Q: What does HSE06-D3(BJ)//r2SCAN+rVV10 with a ωB97M-V cluster correction give for the etch step (*O)3Si(CH3) + HCl(g) → (*O)2SiCl(CH3) + *OH (HCl breaking the Si-O back bond) on a-SiO2 with Si-CH3 species at an areal density of 4.1 nm⁻² (scission of the 1.62 Å bond at the Si with starting bonds Si-O 1.62, 1.64, 1.67 Å and Si-C 1.85 Å, in-plane cell area 1.45 nm²) (remark: r2SCAN+rVV10 missed its lab check on barriers; a higher saddle may lie on the way; may include the release of crowding strain; one patch of a glass that a learned potential made; one site of one small amorphous model; the saddle covers only part of the step)?
A: The intrinsic activation barrier (referenced to the adsorbed reactants) is 1.21 eV, the ΔE‡ measured from the separated reactants is 0.91 eV and the Ea (reverse) is 0.26 eV.